formula & case & functional & remark & voltage of the top-side vacuum with respect to the bottom-side vacuum at a path length s of 2.18 Å [V] \\
\hline
α-In2Se3-structured Ga2Se3 single layer & at -2% biaxial strain, uniform polarization reversal at fixed lattice, starting with the fourfold metal below and sixfold above, s is the path length over all atoms & r²SCAN+rVV10 & not checked against measurements & 0.00 \\